DFT results

When GdLuO3 (Pnma) is calculated with r2SCAN, the calculated band gap is 4.17 eV.
When the (001) surface of In3GaS6 (I41/amd) is calculated with r2SCAN, the ionization energy is 6.08 eV.
When Sc3Mn4Fe14In4Sn14 (#38) is calculated with r2SCAN, the largest atomic moment is 3.43 μB and the lead of parallel spins over the best other order is -6 meV per magnetic atom.
We ran r2SCAN on Lu2AgGa (#225) and found that its magnetic moment is 0.00 μB per atom.
We ran r2SCAN on Ba5Ru4O15 (#166) and found that its magnetic moment is 0.00 μB per atom.
When FeSbO3 (P21/c) is calculated with r2SCAN+U, the density is 4.85 g/cm³ and the energy above competing phases is 65 meV/atom.
We ran r2SCAN on the AgBiF4 (112) surface (#141) and found that its ionization energy is 6.48 eV.
When TiGeO4 (#65) is calculated with DD-r2SCANH with spin-orbit coupling, the excess of the least direct gap over the band gap by DD-r2SCANH is 0.00 eV.
When Sr2HgTeO6 (#14) is calculated with HSE06, the calculated least direct gap is 2.89 eV and the calculated band gap with spin-orbit coupling is 2.78 eV.
When CaRh3Ga2 (#191) is calculated with PBEsol, the bulk modulus is 144 GPa.
We ran r2SCAN on delafossite AuAlO2 (#166) and found that its density is 9.54 g/cm³, its energy above competing phases is 15 meV/atom and its cohesive energy is 5.26 eV/atom.
We ran HSE06 on lead metaborate (#40) and found that its calculated least direct gap is 5.51 eV and its calculated band gap with spin-orbit coupling is 4.97 eV.
We ran PBEsol on Al5GeP4 (#82) and found that its magnetic moment is 0.00 μB per atom.
When BeSnN2 (#33) is calculated with r2SCAN+rVV10, the density is 5.95 g/cm³, the energy above competing phases is 12 meV/atom and the cohesive energy is 4.76 eV/atom.
When Ba3AlN3 (P21/c) is calculated with r2SCANh, the formation energy is -0.88 eV per atom.
When α-aluminium orthophosphate is calculated with DD-RSH-CAM, the calculated excess of the least direct gap over the band gap by DD-RSH-CAM is 0.09 eV.
When La2SiC (#122) is calculated with r2SCAN, the formation energy is -0.55 eV per atom.
We ran r2SCAN+rVV10 on the MgBeTe2 (102) surface (#122) and found that its surface energy is 0.48 J/m².
When Ta2MoN5 (Cmcm) is calculated with r2SCAN+rVV10, the bulk modulus is 254 GPa.
When Cu_i in scheelite-type hafnium(IV) silicate (#88) is calculated with r2SCAN, against HSE06's band edges, the defect's donor level, below the conduction-band bottom is 1.05 eV, the defect's acceptor level, above the valence-band top is 5.75 eV and the defect's deepest level, from the nearer band edge is 2.37 eV.
When Na2Mg5HfTa4Ru4 (#99) is calculated with PBEsol, the volume is 19.4 Å³ per atom.
We ran r2SCAN on v_O[0] in Ru2Ta3O10 (#136) and found that its change of the net moment by a vacancy is 0.00 μB.
We ran HSE06 on K2PtS (#63) and found that its volume is 25.5 Å³ per atom.
We ran rev-vdW-DF2 on AuC12F23 (#1) (no spin) and found that its calculated least direct gap is 2.58 eV.
We ran r2SCAN on Ti47VBeGe47 (#6) (remark: the magnetic order is undecided) and found that its largest atomic moment is 0.28 μB.
We ran HSEsol on GdGa15As16 (#217) and found that its largest atomic moment is 7.02 μB and its magnetisation is 0.11 T.
We ran r2SCAN+rVV10 on LaBiO (#129) and found that its magnetic moment is 0.00 μB per atom.
When K7AsS2 (#63) is calculated with HSE06+D3, the volume is 30.7 Å³ per atom.
We ran r2SCAN+rVV10 on Tl3CdBr2Cl3 (#12) and found that its density is 6.28 g/cm³, its energy above competing phases is 46 meV/atom and its cohesive energy is 2.84 eV/atom.
When CsCdAs (#194) is calculated with r2SCAN, the shear modulus is 18 GPa and the Young's modulus is 43 GPa.
When the Pd2ZnSi (001) surface (#4) is calculated with r2SCAN, the surface energy is 1.19 J/m².
When BiZnAsO6 (#163) is calculated with HSE06, the calculated band gap is 0.20 eV.